Calculated properties

Calculations on adsorbed CF2C(O)CC(CF3)O on Ir(211) with rev-vdW-DF2 (remark: this method missed its lab check) yield an E_f (vs. H2O(g), CH4(g), HF(g), H2(g)) of 8.24 eV.
Calculations on Nb(CH2)(CH3)2Cl2* on Si-terminated NbSi2(10-12) with RPBE//rev-vdW-DF2 (remark: the same calculation in rev-vdW-DF2 missed its lab check; a bond is so stretched that an adsorbate may be little more than its pieces; some starts fell apart, so it may be short-lived) yield an E_form using solid Nb and CH4, HCl and H2 gases as references of 1.10 eV.
Calculations on fluorine interstitial (F_i) in a-In-Ga-Zn-O with In:Ga:Zn = 4:1:1 (fluoride bridging three In atoms when the charge is -1, In–F bonds 2.11 Å, 2.15 Å and 2.64 Å long, E_F at the conduction band bottom, F chemical potential taken from ½F2) with DFT-HSE06 (remark: a learned potential made the glass; not checked against measurements; one site in one model) yield a formation energy of the defect in the -1 charge state of -3.01 eV.
Calculations on Rh(cyclo[CCH2CH2CHCHCH2CH2CH])Cp adsorbed on Rh(211) with rev-vdW-DF2 (remark: this method missed its lab check; some starts fell apart, so it may be short-lived) yield a formation energy w.r.t. Rh(s) + CH4(g) + H2(g) of 9.77 eV.